Simulation summary

Within GGA-PBEsol, the (100) surface of Ag₃Cu [#129] (8.5-Å-thick slab) is found to have an E_vac − E_F of 4.4 eV. Within r2SCAN meta-GGA, the (100) surface of BaZnGe3 [I4mm] (9.4 Å film) is found to have an E_vac − E_F of 3.6 eV. Within HSE06 hybrid DFT, the (11-20) surface of Ta2NbWC2 [P3m1] (6.2 Å film) is found to have an E_vac − E_F of 3.5 eV. The (110) surface of Ba₅Sr₄Mg [#123] (12.3-Å-thick slab) was studied in r2SCAN meta-GGA, where its E_vac − E_F equals 2.4 eV. The (10-10) surface of UPdSn [#194] (17.0-Å-thick slab) was studied in PBEsol+D3(BJ), where its E_vac − E_F equals 4.7 eV. The (001) surface of Pd₂B [#58] (4.7-Å-thick slab) was studied in DFT-LDA, where its E_vac − E_F equals 5.0 eV. Within rev-vdW-DF2, the (110) surface of Ta5Ru [P4/mmm] (4.5 Å film) is found to have an E_vac − E_F of 4.8 eV. Within WC, the (100) surface of Zr₂Nb [#129] (8.3-Å-thick slab) is found to have an E_vac − E_F of 3.4 eV. The (110) surface of Sc3BiTe2 [I4/mmm] (11.7 Å film) was studied in DFT-LDA, where its E_vac − E_F equals 3.8 eV. Within r²SCAN+D3(BJ), the (010) surface of Sc₆Se₅S [#12] (17.1-Å-thick slab) is found to have an E_vac − E_F of 3.0 eV. Within HSE06 hybrid DFT, the (100) surface of NbW₂Mo₈ [#12] (5.6-Å-thick slab) is found to have an E_vac − E_F of 3.8 eV. Within r2SCAN meta-GGA, a (110) surface slab of WRh₈ (~11 Å thick ({100} of the parent cubic lattice), outermost Rh replaced by Pd) is found to have an E_vac − E_F of 4.7 eV.